Calculated properties

crystal	space group	case	theory	magnetic moment per atom [μB per atom]
Au2Co2TeO6	C2/m	+4.5% biaxial strain in the (010) plane, other dimensions held	GGA-PBEsol	0.5